rev-vdW-DF2 predicts that HCO* on CO-precovered Ru(10-15), 8.9 CO nm⁻² (1.35 nm² of surface per periodic cell) (remark: the layer rearranges into a higher form than its reference, and a lower one may exist; the search may have missed a lower arrangement of the layer) has a nearest surface Ru distance from adsorbate C of 2.08 Å, a nearest surface Ru distance from adsorbate H of 1.89 Å, a nearest surface Ru distance from adsorbate O of 2.16 Å, a C-H bond length of the adsorbed species of 1.19 Å and a C-O bond length of the adsorbed species of 1.35 Å.